Within PBE0-D3(BJ)//ωB97X-D3(BJ), the gas-phase dissociative electron attachment e⁻ + AcOEt → OEt + CH3CO⁻ (parent molecule: ethyl acetate) (remark: not checked against measurements; a structure keeps a stray imaginary mode) is found to have a thermochemical threshold energy at 0 K of 3.81 eV.
Within B2GP-PLYP-D3(BJ)//ωB97X-D3(BJ), the gas-phase DEA pathway of AlF(NH2)2 with AlF(NH2)⁻ as the ionic fragment and NH2 as the neutral fragment (remark: not checked against measurements) is found to have a thermochemical threshold energy at 0 K of 3.20 eV.
the gas-phase dissociative electron attachment e⁻ + EtOH → CH2OH + CH3⁻ (parent molecule: ethanol) was studied in ωB97M-V//ωB97X-D3(BJ) (remark: not checked against measurements), where its thermochemical threshold energy at 0 K equals 3.63 eV.
the reaction CrOF3(g) + e⁻ → CrF3⁻(g) + O(g) was studied in CCSD(T)//ωB97X-D3(BJ) (remark: not checked against measurements; a large triples correction), where its thermochemical threshold energy at 0 K equals 1.71 eV.
Within PBE0-D3(BJ)//ωB97X-D3(BJ), the gas-phase dissociative ionization e⁻ + WCl5(SMe) → WCl4(SMe) + Cl⁺ + 2 e⁻ (remark: not checked against measurements) is found to have a thermochemical threshold energy at 0 K of 14.87 eV.
Within r2SCAN-D4//ωB97X-D3(BJ), the gas-phase dissociative electron attachment e⁻ + TaCl2(OH) → TaCl2⁻ + OH (remark: not checked against measurements; a ground state's spin is unsure) is found to have a thermochemical threshold energy at 0 K of 4.18 eV.
Within ωB97M-V//ωB97X-D3(BJ), the gas-phase dissociative electron attachment e⁻ + LaCl2(NEtMe) → LaCl(NEtMe) + Cl⁻ (remark: not checked against measurements) is found to have a thermochemical threshold energy at 0 K of 1.94 eV.
the gas-phase ion-pair formation e⁻ + Ta(NtBu)F3 → Ta(NtBu)F2⁺ + F⁻ + e⁻ was studied in r2SCAN-D4//ωB97X-D3(BJ) (remark: not checked against measurements), where its thermochemical threshold energy at 0 K equals 11.03 eV.
Within B2GP-PLYP-D3(BJ)//ωB97X-D3(BJ), the ionizing collision of an electron with a free CFBr2I molecule producing CBr2I + F⁺ + 2e (remark: this method's mean absolute error is over its lab check's limit) is found to have a thermochemical threshold energy at 0 K of 21.63 eV.
the gas-phase dissociative electron attachment e⁻ + WO2F2 → WOF2⁻ + O was studied in r2SCAN-D4//ωB97X-D3(BJ) (remark: not checked against measurements), where its thermochemical threshold energy at 0 K equals 5.95 eV.
the gas-phase ion-pair formation e⁻ + GeMe2(NH2)2 → GeMe2(NH2)⁺ + NH2⁻ + e⁻ was studied in CCSD(T)//ωB97X-D3(BJ) (remark: not checked against measurements), where its thermochemical threshold energy at 0 K equals 9.03 eV.
Within r2SCAN-D4//ωB97X-D3(BJ), the reaction MoO2Cl(OH)(g) + e⁻ → MoO2(OH)⁻(g) + Cl(g) (remark: not checked against measurements) is found to have a thermochemical threshold energy at 0 K of 2.78 eV.
Within CCSD(T)//ωB97X-D3(BJ), dissociative electron ionisation of an isolated TiOF molecule into TiO⁺, atomic fluorine and 2 outgoing electrons (remark: not checked against measurements; some of this molecule's thresholds have a large triples correction) is found to have a thermochemical threshold energy at 0 K of 12.76 eV.
Within B2GP-PLYP-D3(BJ)//ωB97X-D3(BJ), the gas-phase ion-pair formation e⁻ + BHMe → BMe⁺ + H⁻ + e⁻ (remark: not checked against measurements) is found to have a thermochemical threshold energy at 0 K of 11.31 eV.
dissociative electron attachment to gas-phase BI2 yielding I⁻ and BI was studied in r2SCAN-D4//ωB97X-D3(BJ) (remark: not checked against measurements), where its thermochemical threshold energy at 0 K equals -0.46 eV.
the gas-phase dissociative ionization e⁻ + PdCpF → PdCp + F⁺ + 2 e⁻ was studied in PBE0-D3(BJ)//ωB97X-D3(BJ) (remark: not checked against measurements; a ground state's spin is unsure; a structure keeps a stray imaginary mode), where its thermochemical threshold energy at 0 K equals 21.15 eV.
Within CCSD(T)//ωB97X-D3(BJ), the gas-phase dissociative electron attachment e⁻ + SiF3(NHMe) → SiF3⁻ + NHMe (remark: not checked against measurements) is found to have a thermochemical threshold energy at 0 K of 2.47 eV.
the gas-phase dissociative electron attachment e⁻ + SnMe2(OH) → SnMe2 + OH⁻ was studied in ωB97M-V//ωB97X-D3(BJ) (remark: not checked against measurements), where its thermochemical threshold energy at 0 K equals 1.11 eV.
the gas-phase DEA pathway of MoO2(OH) with MoO2⁻ as the ionic fragment and OH as the neutral fragment was studied in PBE0-D3(BJ)//ωB97X-D3(BJ) (remark: not checked against measurements), where its thermochemical threshold energy at 0 K equals 2.71 eV.
Within B2GP-PLYP-D3(BJ)//ωB97X-D3(BJ), dissociative electron ionisation of an isolated SiHBr2I molecule into SiHBrI⁺, atomic bromine and 2 outgoing electrons (remark: not checked against measurements) is found to have a thermochemical threshold energy at 0 K of 11.21 eV.
the gas-phase dissociative electron attachment e⁻ + Ru(CO)(CNMe) → Ru(CO) + CNMe⁻ (as loosely held pieces) (CNMe: methyl isocyanide) was studied in PBE0-D3(BJ)//ωB97X-D3(BJ) (remark: not checked against measurements; a ground state's spin is unsure), where its thermochemical threshold energy at 0 K equals 2.16 eV.
the gas-phase dissociative ionization e⁻ + Hdmamp → dmamp⁺ (rearranged) + H + 2 e⁻ (parent molecule: 1-dimethylamino-2-methyl-2-propanol, dmamp: 1-dimethylamino-2-methyl-2-propoxyl radical) was studied in r2SCAN-D4//ωB97X-D3(BJ), where its thermochemical threshold energy at 0 K equals 9.08 eV.
the ionizing collision of an electron with a free CHFI2 molecule producing CHFI + I⁺ + 2e was studied in CCSD(T)//ωB97X-D3(BJ), where its thermochemical threshold energy at 0 K equals 12.31 eV.
Within ωB97M-V//ωB97X-D3(BJ), dissociative electron ionisation of an isolated SnF2Br2 molecule into SnFBr2⁺, atomic fluorine and 2 outgoing electrons (remark: not checked against measurements) is found to have a thermochemical threshold energy at 0 K of 13.24 eV.
the gas-phase dissociative electron attachment e⁻ + SiH2(OiPr) → SiH(OiPr) + H⁻ was studied in r2SCAN-D4//ωB97X-D3(BJ) (remark: not checked against measurements), where its thermochemical threshold energy at 0 K equals 1.86 eV.
the electron-attachment-induced fragmentation of an isolated Ir(O2CH)2 molecule into isomerized Ir(O2CH)⁻ and O2CH was studied in CCSD(T)//ωB97X-D3(BJ) (remark: not checked against measurements; a ground state's spin is unsure; spin-contaminated), where its thermochemical threshold energy at 0 K equals 3.12 eV.
Within CCSD(T)//ωB97X-D3(BJ), the gas-phase dissociative electron attachment e⁻ + ReO(OMe) → Re(OMe)⁻ + O (remark: not checked against measurements; some of this molecule's thresholds have a large triples correction) is found to have a thermochemical threshold energy at 0 K of 6.00 eV.
Within CCSD(T)//ωB97X-D3(BJ), the gas-phase dissociative ionization e⁻ + Me2NNH2 → CH3N(CH2)NH2 + H⁺ + 2 e⁻ (parent molecule: 1,1-dimethylhydrazine) is found to have a thermochemical threshold energy at 0 K of 17.57 eV.
Within r2SCAN-D4//ωB97X-D3(BJ), the reaction C2F3I(g) + e⁻ → CF2CI⁻(g) + F(g) (parent molecule: trifluoroiodoethylene) (remark: not checked against measurements) is found to have a thermochemical threshold energy at 0 K of 2.35 eV.
the gas-phase dissociative electron attachment e⁻ + Zn(iPr)2 → Zn(iPr)⁻ + iPr was studied in PBE0-D3(BJ)//ωB97X-D3(BJ) (remark: not checked against measurements), where its thermochemical threshold energy at 0 K equals 1.63 eV.
the reaction OsI4(g) + e⁻ → OsI3⁻(g) + I(g) was studied in ωB97M-V//ωB97X-D3(BJ) (remark: not checked against measurements; unsure, as CCSD(T) disagrees), where its thermochemical threshold energy at 0 K equals -1.50 eV.
the gas-phase ion-pair formation e⁻ + SiHClBr → SiHBr⁺ + Cl⁻ + e⁻ was studied in r2SCAN-D4//ωB97X-D3(BJ) (remark: not checked against measurements), where its thermochemical threshold energy at 0 K equals 8.84 eV.